Simulation summary

tetragonal Sr₄Bi₂O (#139)
functional: r²SCAN
remark: without LO-TO splitting
highest-frequency Γ mode without LO–TO splitting: 284 1/cm

ZrTi3O8 (Immm), +2% biaxial strain in the (001) plane, other dimensions held
functional: GFN1-xTB (tight binding)
orientationally averaged effective hole mass (harmonic average): 0.883 m_e
energy relative to the unstrained structure: 9.321 meV per atom
average in-plane stress (tensile positive): 7.248 GPa

RbPF6 (R-3)
functional: r²SCAN
wavenumber of the lowest-lying optical phonon at the Brillouin zone centre (negative if imaginary): 61.66 1/cm
ε∞ (isotropic average): 1.887
static refractive index n(0) averaged over directions: 1.374
Δn (ne − no): 0.012

orthorhombic CoFePt₂Ni₄ (#47)
functional: DFT-LDA
density of electronic states g(E) within roughly 0.2 eV on either side of the Fermi level: 1.358 states/eV per atom
spin polarisation of the electronic states near the Fermi level: -57.51 %
maximum site-projected spin moment: 2.714 μB

orthorhombic SrMgH₄ (#36), at a pressure of 6 GPa
functional: GGA-PBE
longest Sr bond length in the first coordination shell: 2.631 Å
ΔV/V0: -12.48 %

cubic Cs₂TlBiBr₆ (#225), -2.25% (001) biaxial strain, out-of-plane dimension fixed
functional: GGA-PBE
energy relative to the unstrained structure: 5.876 meV per atom
average in-plane stress (tensile positive): -0.982 GPa

trigonal AlB₃N₂P₂ (#156), under biaxial strain of +2.4% in the (0001) plane
functional: r2SCAN+D3(BJ)
density of electronic states g(E) within roughly 0.2 eV on either side of the Fermi level: 0.173 states/eV per atom
average in-plane stress (tensile positive): 10.12 GPa

hexagonal HfZrN₂ (#187), under biaxial strain of -1% in the (0001) plane
functional: GGA-PBEsol
calculated bandgap energy: 0.00 eV

tetragonal Li₄BN₂Cl (#123)
functional: SCAN
calculated smallest direct gap: 2.862 eV

rock-salt ZrN (#225)
functional: GGA-PBE
remark: without LO-TO splitting
highest-frequency Γ mode without LO–TO splitting: 477 1/cm

cubic NiPdSi (#216)
functional: SCAN
density of electronic states g(E) within roughly 0.2 eV on either side of the Fermi level: 0.630 states/eV per atom
average vF: 4.800 10⁵ m/s

cubic Rb₂AgMnF₆ (#225), under uniaxial strain of -1.6% in the [111] direction
functional: GGA-PBEsol
a: 8.564 Å
calculated density: 4.736 g/cm3
avg. NN distance rNN: 2.192 Å
shortest Rb–neighbor distance in the first coordination shell: 2.999 Å
longest Rb bond length in the first coordination shell: 3.056 Å
average transverse strain: 0.593 %

trigonal Ga₃AlAs₄ (#156), under uniaxial strain of +1.5% in the [0001] direction
functional: GGA-PBEsol
remark: without LO-TO splitting
highest-frequency Γ mode without LO–TO splitting: 357 1/cm

FeCoTi4O8 (F-43m)
functional: GGA-PBEsol
calculated bandgap energy: 0.00 eV

In2Ga2As3P (P3m1)
functional: GGA-PBEsol
a: 4.104 Å
length of lattice vector c: 13.56 Å
calculated density: 5.245 g/cm3
avg. NN distance rNN: 2.480 Å
shortest As–neighbor distance in the first coordination shell: 2.467 Å
longest As bond length in the first coordination shell: 2.635 Å

orthorhombic TiTaRuAl (#47)
functional: r²SCAN
density of electronic states g(E) within roughly 0.2 eV on either side of the Fermi level: 0.804 states/eV per atom
average vF: 4.012 10⁵ m/s

monoclinic TaNbV₂O₁₀ (#6), +2.4% (100) biaxial strain, out-of-plane dimension fixed
functional: r²SCAN
avg. NN distance rNN: 1.783 Å
longest V bond length in the first coordination shell: 2.149 Å

monoclinic Y₃LuSi₆N₈O₆ (#8)
functional: GGA-PBE
me*: 0.63 m_e

C15 NaPt2 (Fd-3m), at 2.5 GPa
functional: GGA-PBE
density of electronic states g(E) within roughly 0.2 eV on either side of the Fermi level: 0.377 states/eV per atom

trigonal PbZnSe₂ (#156)
functional: optB86b-vdW
calculated smallest direct gap: 1.320 eV

orthorhombic NbW₂ReS₈ (#25), under uniaxial strain of +1.6% in the [001] direction
functional: GGA-PBEsol
orientationally averaged effective hole mass (harmonic average): 0.690 m_e

monoclinic RbMnSO₄ (#14)
functional: r²SCAN
maximum site-projected spin moment: 4.610 μB

rhombohedral Zn₃InAlO₆ (#160), under biaxial strain of -0.5% in the (0001) plane
functional: GGA-PBEsol
calculated bandgap energy: 1.33 eV

monoclinic HfPtS₂Se₂ (#6), +6.75% shear, axes [010] and [100]
functional: PET-OMAD-S+D3(BJ) (machine-learned potential)
energy relative to the unstrained structure: 6.842 meV per atom
shear component of the stress tensor: 1.587 GPa